First-principles data

crystal  space group  case  functional  remark  result
hexagonal Y$_6$GaAs$_2$  P$\bar{6}$2m  (10$\bar{1}$0) surface, 20.3-Å-thick slab  HSE  -  near-Fermi-level density of states (DOS, window half-width ≈ 0.2 eV) 0.719 states/eV per atom
MgZr4Rh5  P4/mmm  (110) surface, 9.2 Å film  GGA-PBEsol  -  specific surface energy 1.62 J/m^2
InAl2As3  Pmn21  (100) surface, 8.2 Å film  r²SCAN  -  specific surface energy 0.72 J/m^2
orthorhombic InAlAsSb  Pmmn  -  HISS  -  calculated energy band gap 0.00 eV
orthorhombic LaRu$_2$GeN  Cmcm  (100) surface, 3.9-Å-thick slab  rev-vdW-DF2  doubtful: it includes the strain energy of another functional's geometry  specific surface energy 1.68 J/m^2
Ni3Si  Pm-3m  (311) surface, 5.2 Å film  GGA-PBEsol  -  near-Fermi-level density of states (DOS, window half-width ≈ 0.2 eV) 0.883 states/eV per atom
cubic Pd$_3$In  Pm$\bar{3}$m  Pb-on-Pd substitution, on 1 of 24 sublattice sites  r²SCAN+SOC  -  near-Fermi-level density of states (DOS, window half-width ≈ 0.4 eV) 0.474 states/eV per atom
tetragonal Nb$_2$Ni$_9$Cu  P4/mmm  Co-on-Cu substitution, on 1 of 4 sublattice sites  r²SCAN  -  near-Fermi-level density of states (DOS, window half-width ≈ 0.4 eV) 0.586 states/eV per atom; spin polarisation of the electronic states near the Fermi level -21.63 %; total spin moment per cell 3.728 μB; max. atomic spin moment m$_s$ 2.183 μB
Ba3CrN3  P63/m  (0001) surface, 5.4 Å film  HSE  doubtful: this k-mesh is coarse for a metal  electron affinity χ 1.55 eV
La2Ag3Ni  Pmm2  -  HSE  -  near-Fermi-level density of states (DOS, window half-width ≈ 0.4 eV) 0.570 states/eV per atom
Zr4In2N  I41/amd  -  GGA-PBEsol  -  near-Fermi-level density of states (DOS, window half-width ≈ 0.4 eV) 0.623 states/eV per atom; G$_{VRH}$ 57.36 GPa; isotropic Young's modulus in the Voigt–Reuss–Hill (VRH) scheme 149.7 GPa; elastic modulus C$_{11}$ 238.0 GPa; elastic modulus C$_{12}$ 97.73 GPa; elastic modulus C$_{13}$ 81.91 GPa
tetragonal uranium oxysulphide  P4/nmm  P-on-S substitution, on 1 of 8 sublattice sites  GGA-PBEsol  -  ΔE$_{sub}$ 1.52 eV
cubic dititanium carbide  -  Ge-on-Ti substitution, on 1 of 32 sublattice sites  r²SCAN  -  near-Fermi-level density of states (DOS, window half-width ≈ 0.4 eV) 0.514 states/eV per atom
Ca3MgAg2  P4/mmm  (101) surface, 10.4 Å film  HSE  -  calculated energy band gap 0.00 eV
tetragonal MgSc$_2$Al$_9$  P4/mmm  neutral Sc vacancy, 48-atom supercell, referenced to the pure elements  r²SCAN  -  ΔE$_f$ 2.35 eV
trigonal ScAl$_5$N$_6$  P3m1  neutral Al vacancy (site 4 of 5), 48-atom supercell, referenced to the pure elements  HSE  -  ΔE$_f$ 9.31 eV
cubic V$_{12}$CoPd$_3$  Fm$\bar{3}$  -  MACE-MPA-0 (machine-learned potential)  -  G$_{VRH}$ 65.86 GPa; isotropic Young's modulus in the Voigt–Reuss–Hill (VRH) scheme 173.7 GPa; Γ-point frequency of the computational cell's topmost phonon branch 184.6 cm^-1; V$_3$Co–V$_3$Pd mixing energy (Pm$\bar{3}$n endmembers as reference) 3.249 meV atom⁻¹; Poisson's ratio from the Hill-averaged bulk and shear moduli 0.319; longitudinal wave speed c$_L$ in a polycrystal 5.686 km s⁻¹
tetragonal BaPdSn$_3$  I4mm  -  r²SCAN  -  near-Fermi-level density of states (DOS, window half-width ≈ 0.2 eV) 0.333 states/eV per atom
In6P5As  Pmm2  neutral P vacancy (site 1 of 3), 24-atom cell, from the pure elements  SOGGA  doubtful: it includes the strain energy of another functional's geometry  ΔE$_f$ 2.57 eV
monoclinic In$_2$ZrSe$_3$  P2$_1$/m  -  HSE  -  calculated smallest valence-to-conduction band gap at the same k-point 0.298 eV
monoclinic scandium niobate  C2/c  (010) surface, 5.2-Å-thick slab  r²SCAN+D3(BJ)-ATM  doubtful: the cells may differ in a second way, such as a distortion that only some of them made, so their differences needn't come from the stated change  ionization potential 6.94 eV
ScHfPtPd  F-43m  neutral Pt vacancy, 32-atom cell, from the pure elements  PET-OMAD-S (machine-learned potential)  -  ΔE$_f$ 2.99 eV
orthorhombic ZrNiB$_4$  Cmmm  Co-on-Ni substitution, on 1 of 4 sublattice sites  r²SCAN  -  near-Fermi-level density of states (DOS, window half-width ≈ 0.4 eV) 0.297 states/eV per atom
monoclinic ScClI$_2$  C2/m  atomically thin sheet, 2 ML  HISS  -  calculated energy band gap 3.76 eV
monoclinic HgZn$_2$SSe$_2$  Cm  (010) surface, 8.0-Å-thick slab  HISS  -  calculated smallest valence-to-conduction band gap at the same k-point 2.707 eV
Ge8SSe6Te  P1  neutral Se vacancy (site 1 of 6), 32-atom cell  GGA-PBEsol  -  average outward relaxation of the first-neighbor shell around the defect -0.599 Å; maximum host-atom displacement Δr$_{max}$ 3.071 Å
rhombohedral TiP$_2$S$_6$  R3  -  r²SCAN+D3(BJ)  -  enthalpy of formation -0.76 eV per atom
A15 V$_3$Co  -  As-on-vanadium substitution, on 1 of 24 sublattice sites  r²SCAN+rVV10+SOC  doubtful: it includes the strain energy of another functional's geometry  ΔE$_{sub}$ -0.25 eV
CrCo$_2$Ge Heusler alloy  -  (110) surface, 6.0-Å-thick slab  r²SCAN  doubtful: it includes the strain energy of another functional's geometry  specific surface energy 2.29 J/m^2
YNbSi  P4/nmm  (100) surface, 9.9 Å film  DFT-LDA  doubtful: it includes the strain energy of another functional's geometry  specific surface energy 2.12 J/m^2
rhombohedral BaRhPt$_2$Ga$_4$  R$\bar{3}$m  Cu-on-Rh substitution, on 1 of 4 sublattice sites  r²SCAN  -  lattice constant a 4.279 Å; unit cell dimension c 29.20 Å; average distance from the dopant site to its 8 nearest neighbors 2.655 Å; relative change in volume per atom 0.575 %
orthorhombic Cu$_3$BiTe$_4$  Fmm2  -  r²SCAN  -  lattice constant a 8.652 Å; b lattice parameter 8.654 Å; unit cell dimension c 12.24 Å; density 6.595 g/cm³; average nearest-neighbor distance 2.608 Å; average distance between Bi and its 4 nearest neighbours 2.957 Å